{"formula": "Y2AuSn3", "sg": "Fmmm", "xc": "r²SCAN", "ε′(633 nm)": -4.7, "imaginary permittivity ε″ at 633 nm": 27}
{"formula": "Hf3MoFe8", "sg": "No. 160", "xc": "r²SCAN", "Hf 5d contribution to N(E_F) in states per eV per Hf atom": 0.37, "Mo 4d contribution to N(E_F) in states per eV per Mo atom": 1.10, "Fe 3d contribution to N(E_F) in states per eV per Fe atom": 0.43}
{"formula": "Hf8Pd3Ag", "sg": "P4/mmm", "xc": "r²SCAN", "bulk resistivity times mean free path along the axis where the product is largest [×10⁻¹⁶ Ω m²]": 36.1}
{"formula": "arsenic triselenide", "sg": "No. 11", "xc": "r²SCAN+rVV10", "effective mass of electrons at an angle of 6° to the normal of the (100) plane [mₑ]": 0.12, "effective electron mass in the b direction [mₑ]": 0.19, "electron mass 6° off the c-axis [mₑ]": 1.0, "experiment": "As2Se3 (phase not stated): electron mass = 0.36 m_e"}
{"formula": "BaB2S4", "sg": "No. 9", "xc": "r²SCAN", "elastic constant C11 [GPa]": 45.8, "elastic constant C12 [GPa]": 24.3, "elastic constant C13 [GPa]": 27.7, "elastic constant C22 [GPa]": 48.4, "elastic constant C23 [GPa]": 23.1, "elastic constant C33 [GPa]": 86.7}
{"formula": "CsNaAgAs", "sg": "P21/m", "xc": "r²SCAN+rVV10", "effective electron mass in the b direction [mₑ]": 0.14, "m_e* (12° from [10−1]) [mₑ]": 0.67, "m_e* (14° from [101]) [mₑ]": 0.83}
{"formula": "RbDyS2", "sg": "R-3m", "xc": "r²SCAN+rVV10", "m_h (∥ ab) [mₑ]": 0.61, "hole effective mass along the c axis [mₑ]": 4.3}
{"formula": "VF5", "sg": "P212121", "xc": "r²SCAN+rVV10", "m*_DOS (electrons) [mₑ]": 16, "effective DOS N_c (T = 300 K) [cm⁻³]": 1.6e+21, "ΔE to next CB [eV]": 0.00, "hole effective mass [mₑ]": 34, "density-of-states mass m_d* for holes [mₑ]": 39, "effective density of states in the valence band at 300 K [cm⁻³]": 6e+21}
{"formula": "CaMn2C2", "sg": "No. 70", "xc": "r²SCAN", "modulus of the manganese nuclear quadrupole coupling e²Qq/h [MHz]": 35.3, "highest zero-field quadrupole resonance frequency of the Mn nuclei [MHz]": 10.3, "V_zz(C) [×10²¹ V/m²]": 1.51, "EFG asymmetry parameter η at the C site": 0.91}
{"formula": "Y6Mg23Sn", "sg": "No. 225", "xc": "r²SCAN", "imaginary dielectric function ε_2 (interband only) at 0.5 eV": 116, "imaginary dielectric function ε_2 (interband only) at 0.75 eV": 75, "imaginary dielectric function ε_2 (interband only) at 1 eV": 52, "imaginary dielectric function ε_2 (interband only) at 1.25 eV": 38, "imaginary dielectric function ε_2 (interband only) at 1.5 eV": 19, "imaginary dielectric function ε_2 (interband only) at 2 eV": 22}
{"formula": "Na2Sr3PuO6", "sg": "C2/m", "xc": "r²SCAN", "VB1–VB2 splitting in the spin channel of the VBM [eV]": 0.12}
{"formula": "Pd5In2Sn", "sg": "No. 139", "xc": "r²SCAN", "bulk resistivity times mean free path along the axis where the product is largest [×10⁻¹⁶ Ω m²]": 11.8}
{"formula": "SrLa2In6", "sg": "No. 191", "xc": "r²SCAN", "CIE 1976 lightness": 79, "redness (a*)": 1, "CIELAB b*": 8, "CIELAB chroma": 8}
{"formula": "C14H10ClNO2", "sg": "No. 2", "xc": "r²SCAN+rVV10", "atomic volume [Å3/atom]": 10.1}
{"formula": "ordered Ba0.25Sr0.75O", "sg": "No. 65", "xc": "r²SCAN", "K/G": 1.69, "longitudinal wave speed c_L [km/s]": 5.45, "transverse wave speed c_T [km/s]": 3.13, "average acoustic velocity [km/s]": 3.48, "T_Debye [K]": 394, "amorphous limit of the lattice thermal conductivity [W/mK]": 0.94}
{"formula": "Ir2Zn3", "sg": "C2/m", "xc": "r²SCAN", "Ir 5d contribution to N(E_F) in states per eV per Ir atom": 0.64, "Zn 3d contribution to N(E_F) in states per eV per Zn atom": 0.014}
{"formula": "TiMn2AlC2", "sg": "No. 194", "xc": "r²SCAN", "average Bader charge of Ti [e]": 1.69, "average Bader charge of Mn [e]": 0.56, "average Bader charge of Al [e]": 0.31, "average Bader charge of C [e]": -1.55}
{"formula": "Mg2Au3Zn5", "sg": "No. 36", "xc": "r²SCAN", "Au 5d contribution to N(E_F) in states per eV per Au atom": 0.038, "Zn 3d contribution to N(E_F) in states per eV per Zn atom": 0.004}
{"formula": "olivine-type lithium lutetium silicate", "xc": "r²SCAN shifted to the HSE06 gap", "long-wavelength limit of the optical refractive index n_∞": 1.72, "optical dielectric constant": 2.95, "index of refraction at 589 nm": 1.73, "zero-frequency electronic birefringence Δn(0)": 0.020, "birefringence at 589 nm": 0.021, "Abbe number (ν_d)": 67}
{"formula": "SrRh2Zn9", "sg": "No. 141", "xc": "r²SCAN", "formation energy [eV per atom]": -0.34}
{"formula": "Na2PdSe2", "sg": "No. 36", "xc": "r²SCAN shifted to the HSE06 gap", "calculated E_onset − E_g [eV]": 0.56, "direct absorption onset at α = 10 μm⁻¹ [eV]": 2.29, "direct absorption coefficient at 589 nm [per μm]": 0.70, "ideal solar cell efficiency η (thickness L = 0.5 μm, direct absorption) [%]": 13.8}
{"formula": "CaBiCr2O6", "sg": "No. 31", "xc": "r²SCAN+U", "magnetization [T]": 0.53, "spin polarization P at the Fermi energy [%]": 100}
{"formula": "W2MoMn3B4", "sg": "Amm2", "xc": "r²SCAN", "average Bader charge of W [e]": 0.77, "average Bader charge of Mo [e]": 0.74, "average Bader charge of Mn [e]": 0.50, "average Bader charge of B [e]": -0.95}
{"formula": "Tl3Cr2USe6", "sg": "C2/m", "xc": "r²SCAN+rVV10", "Cr-projected spin moment magnitude from a calculation with spin-orbit coupling [μB]": 3.21, "U-projected spin moment magnitude from a calculation with spin-orbit coupling [μB]": 2.00, "net μ_spin (SOC) [μB per formula unit]": 8.85}